CoPO3F·3H2O [P-1], (11-1) surface, ending in 2 H over half a plane of O, half a plane of O and PO2FH2, from the bulk band edges by DFT-HSE06 → VBM depth below vacuum 6.5 eV
(001)-oriented GeV$_4$S$_8$ surface [I$\bar{4}$m2], terminated by 4 S, with 2 V beneath, from the bulk band edges by DFT-HSE06 → VBM depth below vacuum 6.0 eV
monocalcium gallate (CaGa$_2$O$_4$) [Pna2$_1$], (100) slab, terminated by 3 O, with CaO beneath, from the bulk band edges by DFT-r2SCAN → VBM depth below vacuum 6.7 eV
AlCr5Se8 [F-43m], (311) surface, ending in Se (out of 3 Se) over Se, Al, 2 Cr (out of 3 Cr) and Cr, from the bulk band edges by DFT-r2SCAN → VBM depth below vacuum 5.1 eV